First-principles data

At the r2SCAN meta-GGA level, rhombohedral barium aluminum niobate (R-3m, #166) shows a mean electron mass of 1.20 m_e.
At the r2SCAN+U level, monoclinic nickel(III) phosphate (P21/c, #14) shows a mean electron mass of 9.90 m_e.
At the r2SCAN meta-GGA level, orthorhombic aluminium phosphate (Ima2, #46) shows a mean electron mass of 0.63 m_e.
At the r2SCAN+rVV10 level, rhombohedral AmO2F2 (R-3m, #166) shows a mean electron mass of 11.00 m_e.
According to r2SCAN+rVV10, cubic PrNaTe2 (Fd-3m, #227) has a mean electron mass of 0.42 m_e.
At the r2SCAN meta-GGA level, Na2[B(OH)4]Cl (P4/nmm) shows a mean electron mass of 0.50 m_e.
At the r2SCAN+rVV10 level, HgTcF6 (C2/m) shows a mean electron mass of 0.81 m_e.
At the r2SCAN+rVV10 level, orthorhombic Pd3Rb6Br4Cl8 (Amm2, #38) shows a mean electron mass of 1.10 m_e.
At the r2SCAN meta-GGA level, KAsO3 (P212121) shows a mean electron mass of 0.61 m_e.
According to r2SCAN meta-GGA, La3CrN5 (I4/mcm) has a mean electron mass of 1.10 m_e.
According to r2SCAN+U, monoclinic Sc2MnCoO6 (P21/c, #14) has a mean electron mass of 3.20 m_e.
At the r2SCAN+rVV10 level, tetragonal FeMnSe2 (P-4m2, #115) shows a mean electron mass of 2.10 m_e.
According to r2SCAN+rVV10, cubic BeHg3Te4 (P-43m, #215) has a mean electron mass of 0.06 m_e.
At the r2SCAN+rVV10 level, tetragonal OsRbCsO4 (I-4, #82) shows a mean electron mass of 4.10 m_e.
At the r2SCAN+rVV10 level, Tl2SrCaCl6 (R3) shows a mean electron mass of 0.97 m_e.
According to r2SCAN+rVV10, FrCmTe4 (P4/nbm) has a mean electron mass of 0.78 m_e.
At the r2SCAN+rVV10 level, Cs6HgBr5 (C2/m) shows a mean electron mass of 2.60 m_e.
At the r2SCAN+U level, orthorhombic ZnMnO5As (Pnma, #62) shows a mean electron mass of 1.20 m_e.
At the r2SCAN+U level, triclinic CoLiP2O7 (P1, #1) shows a mean electron mass of 14.00 m_e.
At the r2SCAN+U+rVV10 level, monoclinic Fe(NH3)2C2O4 (C2/c, #15) shows a mean electron mass of 5.20 m_e.
According to r2SCAN meta-GGA, La3Ga3Al2SnO14 (P321) has a mean electron mass of 0.48 m_e.
At the r2SCAN+rVV10 level, RbTlO (C2/m) shows a mean electron mass of 0.41 m_e.
At the r2SCAN meta-GGA level, FeBeSi (I4mm) shows a mean electron mass of 1.50 m_e.
At the r2SCAN meta-GGA level, monoclinic CsVO9S2 (P21/c, #14) shows a mean electron mass of 10.00 m_e.
According to r2SCAN+rVV10, monoclinic Tl5IF4 (C2/m, #12) has a mean electron mass of 0.32 m_e.
According to r2SCAN+rVV10, monoclinic PuHoRb2Te4 (P2/m, #10) has a mean electron mass of 12.00 m_e.
At the r2SCAN meta-GGA level, monoclinic CuBa2F6 (C2/m, #12) shows a mean electron mass of 40.00 m_e.
At the r2SCAN+rVV10 level, hexagonal LiClO4·3H2O (P63mc, #186) shows a mean electron mass of 0.59 m_e.
At the r2SCAN meta-GGA level, KTP-type RbScAsO4F shows a mean electron mass of 0.69 m_e.
At the r2SCAN meta-GGA level, monoclinic RaTiAs2O8 (C2/m, #12) shows a mean electron mass of 1.70 m_e.
At the r2SCAN meta-GGA level, trigonal AlIn2F9 (P321, #150) shows a mean electron mass of 0.53 m_e.
At the r2SCAN meta-GGA level, Eu2Re6S11 (R-3c) shows a mean electron mass of 4.00 m_e.